First-principles data

Compound	System	Functional	Remark	First transition-state free energy referenced to the reactants at infinite separation (silicon–oxygen bond formation, 25 °C) [kJ/mol]
Si–H oxidation reaction of Si(OH)F₂-H with the HO₂⁻ ion in aqueous solution	multistep oxidation in 1 M etchant with 3 extra explicit solvent waters	ωB97M-V/C-PCM//B3LYP-D4	this method missed its lab check; the vibrations don't confirm a saddle	26.2